Computed values

crystal & space group & system & functional & remark & result & observed \\
\hline
Ta₃Ge₄Si₂ & No. 21 & - & DFT-HSE06 & - & D(E) averaged from about 0.2 eV below to about 0.2 eV above EF 0.285 states/eV per atom & - \\
Ag2Au2SnSb & P4mm & - & r2SCAN+rVV10 & - & heat of formation -0.03 eV atom⁻¹ & - \\
Mg₂VO₃ & No. 12 & - & DFT-HSE06 & doubtful & hole effective mass mh* harmonically averaged over directions 2.645 m₀ & - \\
Zn6S5Se & Pmm2 & - & DFT-PBEsol & - & theoretical energy band gap 1.77 eV & - \\
RbCo₂P₂ & No. 139 & - & SevenNet-0 (machine-learned potential) & without LO-TO splitting & maximum zone-center phonon frequency (no LO-TO splitting) 352 1/cm & - \\
Ba2PdH4 & I4/mmm & - & DFT-PBEsol & - & effective mass of electrons 0.57 m₀ & - \\
ordered Hf₁.₅Zr₀.₅Al & No. 164 & using the Hf₃NbAl₂ cell parameters & DFT-PBEsol & - & 300 K lattice-scattering resistivity in the basal plane 51.95 μΩ cm; e-ph resistivity at room temperature (I ∥ c) 34.44 μΩ cm; e-ph coupling constant 0.666; electronic mean free path ℓ at room temperature 2.798 nm & - \\
NbNiCuAl & No. 186 & using the ZrNiCuAl cell parameters & DFT (LDA) & - & D(E) averaged from about 0.2 eV below to about 0.2 eV above EF 0.577 states/eV per atom & - \\
Hf₃ScN & No. 63 & - & DFT-PBEsol & - & cell volume per atom 18.0 Å^3/atom & - \\
Ga₂Al₂As₃Sb & No. 35 & - & DFT-HSE06 & - & theoretical direct gap Eg,dir 1.150 eV & - \\
NaAlSe2 & C2/c & -1.6% biaxial strain in the (001) plane & HISS & - & lowest Γ-point phonon frequency excluding acoustic modes (imaginary reported as negative) 64.14 1/cm & - \\
Y2BiO2 & I4/mmm & - & DFT-PBEsol & doubtful & unit-cell parameter c 13.35 Å & a = 3.873, c = 13.264 Å (ThCr2Si2 type, polycrystal, nominal O content x = 1.6, excess interstitial O, powder XRD Rietveld) \\